DFT results

B3 AlSb, barium substitutional on aluminum / r2SCAN+rVV10 / distance from the Ba atom to its nearest neighbour, Sb (charge +1): 3.18 Å / displacement of the Ba atom from the lattice site (charge +1): 1.37 Å / distance from the Ba atom to its nearest neighbour, Sb (charge 0): 3.17 Å / displacement of the Ba atom from the lattice site (charge 0): 1.33 Å / distance from the Ba atom to its nearest neighbour, Sb (charge -1): 3.14 Å / displacement of the Ba atom from the lattice site (charge -1): 1.30 Å